Ba2BiNbO6 (R-3), biaxial ε∥ = +2%, (0001) plane / DFT-PBEsol (remark: doubtful: two programs disagree under PBEsol) / lowest zone-center optical phonon frequency (negative if imaginary) -38.63 cm⁻¹